Within transition-state theory with Eckart tunneling on PW6B95-D3(BJ)//ωB97X-D3(BJ), GeCl3CH3 + Al(CH3)3 → GeCl2(CH3)2 + Al(CH3)2Cl (gas-phase ligand exchange) (remark: not checked against measurements) is found to have a log10 k_HPL at 100 °C (k in cm³/molecule/s) of -22.7, a log10 k_HPL at 200 °C (k in cm³/molecule/s) of -21.2, a log10 k_HPL at 300 °C (k in cm³/molecule/s) of -20.2 and a log10 k_HPL at 400 °C (k in cm³/molecule/s) of -19.4.
the gas-phase ligand exchange Cu(iPr-amd) + SiH2Cl2 → CuH + SiHCl2N(C(CH3)(NCH(CH3)2))(CH(CH3)2) (iPr-amd: N,N'-diisopropylacetamidinate) was studied in transition-state theory with Eckart tunneling on ωB97M-V//ωB97X-D3(BJ) (remark: not checked against measurements; overstated, as the saddle lies below the reactants), where its log10 k_HPL at 100 °C (k in cm³/molecule/s) equals -15.9, its log10 k_HPL at 200 °C (k in cm³/molecule/s) equals -15.9, its log10 k_HPL at 300 °C (k in cm³/molecule/s) equals -15.9 and its log10 k_HPL at 400 °C (k in cm³/molecule/s) equals -15.9.
Within transition-state theory with Eckart tunneling on ωB97M-V//ωB97X-D3(BJ), the gas-phase reaction Ga(C2H5)2F + HF → Ga(C2H5)F2 + C2H6 (remark: this method missed its lab check on rates) is found to have a log10 k_HPL at 100 °C (k in cm³/molecule/s) of -16.9, a log10 k_HPL at 200 °C (k in cm³/molecule/s) of -16.1, a log10 k_HPL at 300 °C (k in cm³/molecule/s) of -15.5 and a log10 k_HPL at 400 °C (k in cm³/molecule/s) of -15.1.
Within transition-state theory with Eckart tunneling on PBE0-D3(BJ)//ωB97X-D3(BJ), MoO2I2 + SiCl4 → MoO2ClI + SiCl3I (gas-phase ligand exchange) (remark: not checked against measurements) is found to have a log10 k_HPL at 100 °C (k in cm³/molecule/s) of -32.2, a log10 k_HPL at 200 °C (k in cm³/molecule/s) of -28.6, a log10 k_HPL at 300 °C (k in cm³/molecule/s) of -26.2 and a log10 k_HPL at 400 °C (k in cm³/molecule/s) of -24.5.
Within transition-state theory with Eckart tunneling on ωB97M-V//ωB97X-D3(BJ), the homogeneous gas reaction W(CH3)6 + NH2 → W(CH2)(CH3)5 + NH3 (abstraction route) (remark: not checked against measurements) is found to have a log10 k_HPL at 100 °C (k in cm³/molecule/s) of -15.4, a log10 k_HPL at 200 °C (k in cm³/molecule/s) of -15.0, a log10 k_HPL at 300 °C (k in cm³/molecule/s) of -14.7 and a log10 k_HPL at 400 °C (k in cm³/molecule/s) of -14.4.
the gas-phase protolysis W(CH3O)2F4 + CH3OH → W(CH3O)3F3 + HF was studied in transition-state theory with Eckart tunneling on ωB97M-V//ωB97X-D3(BJ) (remark: this method missed its lab check on rates), where its log10 k_HPL at 100 °C (k in cm³/molecule/s) equals -22.3, its log10 k_HPL at 200 °C (k in cm³/molecule/s) equals -20.8, its log10 k_HPL at 300 °C (k in cm³/molecule/s) equals -19.8 and its log10 k_HPL at 400 °C (k in cm³/molecule/s) equals -19.0.
Within transition-state theory with Eckart tunneling on PW6B95-D3(BJ)//ωB97X-D3(BJ), InH(CH3)2 + SiH4 → InH2(CH3) + SiH3CH3 (gas-phase ligand exchange) (remark: not checked against measurements) is found to have a log10 k_HPL at 100 °C (k in cm³/molecule/s) of -30.9, a log10 k_HPL at 200 °C (k in cm³/molecule/s) of -27.2, a log10 k_HPL at 300 °C (k in cm³/molecule/s) of -24.8 and a log10 k_HPL at 400 °C (k in cm³/molecule/s) of -23.0.
Within transition-state theory with Eckart tunneling on PBE0-D3(BJ)//ωB97X-D3(BJ), the gas-phase protolysis Ni(CH2CHCH2)Cp + (CH3)2NNH2 → Ni(CH3N(CH3)NH)Cp + CH3CHCH2 (remark: the same calculation in ωB97M-V missed its lab check on rates) is found to have a log10 k_HPL at 100 °C (k in cm³/molecule/s) of -24.2, a log10 k_HPL at 200 °C (k in cm³/molecule/s) of -22.6, a log10 k_HPL at 300 °C (k in cm³/molecule/s) of -21.4 and a log10 k_HPL at 400 °C (k in cm³/molecule/s) of -20.6.
Within transition-state theory with Eckart tunneling on PW6B95-D3(BJ)//ωB97X-D3(BJ), the gas-phase protolysis Co(Me-amd)2 + N2H4 → Co(Me-amd)(NH2NH) + HMe-amd (HMe-amd: N,N'-dimethylacetamidine, Me-amd: N,N'-dimethylacetamidinate) (remark: the same calculation in ωB97M-V missed its lab check on rates; in ωB97M-V at 300 °C it's limited by the products' separation, so only an upper bound; a ground state's spin is unsure; overstated, as the saddle lies below the reactants) is found to have a log10 k_HPL at 100 °C (k in cm³/molecule/s) of -18.1, a log10 k_HPL at 200 °C (k in cm³/molecule/s) of -15.7, a log10 k_HPL at 300 °C (k in cm³/molecule/s) of -14.2 and a log10 k_HPL at 400 °C (k in cm³/molecule/s) of -13.3.
the gas-phase silylation GeCl4 + Si2Cl6 → GeCl3SiCl3 + SiCl4 was studied in transition-state theory with Eckart tunneling on r2SCAN-D4//ωB97X-D3(BJ) (remark: not checked against measurements), where its log10 k_HPL at 100 °C (k in cm³/molecule/s) equals -57.1, its log10 k_HPL at 200 °C (k in cm³/molecule/s) equals -48.2, its log10 k_HPL at 300 °C (k in cm³/molecule/s) equals -42.4 and its log10 k_HPL at 400 °C (k in cm³/molecule/s) equals -38.3.
Within transition-state theory with Eckart tunneling on ωB97M-V//ωB97X-D3(BJ), the gas-phase abstraction SiCl(CH3)3 + GeH3 → Si(CH3)3 + GeH3Cl is found to have a log10 k_HPL at 100 °C (k in cm³/molecule/s) of -30.5, a log10 k_HPL at 200 °C (k in cm³/molecule/s) of -26.9, a log10 k_HPL at 300 °C (k in cm³/molecule/s) of -24.5 and a log10 k_HPL at 400 °C (k in cm³/molecule/s) of -22.8.
the gas-phase abstraction Al(CH3CH(CH3)O)(CH3)2 + Br → Al(CH3CH(CH3)O)(CH2)(CH3) + HBr was studied in transition-state theory with Eckart tunneling on r2SCAN-D4//ωB97X-D3(BJ) (remark: the pair may be trapped as a complex), where its log10 k_HPL at 100 °C (k in cm³/molecule/s) equals -14.2, its log10 k_HPL at 200 °C (k in cm³/molecule/s) equals -13.7, its log10 k_HPL at 300 °C (k in cm³/molecule/s) equals -13.3 and its log10 k_HPL at 400 °C (k in cm³/molecule/s) equals -13.0.
the homogeneous gas reaction SnCl4 + GeH3 → SnCl3 + GeH3Cl (abstraction route) was studied in transition-state theory with Eckart tunneling on PW6B95-D3(BJ)//ωB97X-D3(BJ), where its log10 k_HPL at 100 °C (k in cm³/molecule/s) equals -11.5, its log10 k_HPL at 200 °C (k in cm³/molecule/s) equals -11.6, its log10 k_HPL at 300 °C (k in cm³/molecule/s) equals -11.7 and its log10 k_HPL at 400 °C (k in cm³/molecule/s) equals -11.7.
the gas-phase reaction GeH2F2 + HF → GeHF3 + H2 was studied in transition-state theory with Eckart tunneling on r2SCAN-D4//ωB97X-D3(BJ) (remark: the same calculation in ωB97M-V missed its lab check on rates), where its log10 k_HPL at 100 °C (k in cm³/molecule/s) equals -28.5, its log10 k_HPL at 200 °C (k in cm³/molecule/s) equals -25.1, its log10 k_HPL at 300 °C (k in cm³/molecule/s) equals -22.9 and its log10 k_HPL at 400 °C (k in cm³/molecule/s) equals -21.3.
Within transition-state theory with Eckart tunneling on r2SCAN-D4//ωB97X-D3(BJ), the gas-phase abstraction WH2Cp2 + F → WHCp2 + HF (remark: not checked against measurements; in ωB97M-V at 300 °C it's limited by collisions, so only an upper bound; overstated, as the saddle lies below the reactants; strong spin-orbit coupling is left out) is found to have a log10 k_HPL at 100 °C (k in cm³/molecule/s) of -9.3, a log10 k_HPL at 200 °C (k in cm³/molecule/s) of -9.2, a log10 k_HPL at 300 °C (k in cm³/molecule/s) of -9.2 and a log10 k_HPL at 400 °C (k in cm³/molecule/s) of -9.2.
Within transition-state theory with Eckart tunneling on ωB97M-V//ωB97X-D3(BJ), the gas-phase reaction SiF(CH3)2(N(CH3)2) + HF → SiF2(CH3)(N(CH3)2) + CH4 (remark: this method missed its lab check on rates) is found to have a log10 k_HPL at 100 °C (k in cm³/molecule/s) of -30.2, a log10 k_HPL at 200 °C (k in cm³/molecule/s) of -26.8, a log10 k_HPL at 300 °C (k in cm³/molecule/s) of -24.4 and a log10 k_HPL at 400 °C (k in cm³/molecule/s) of -22.8.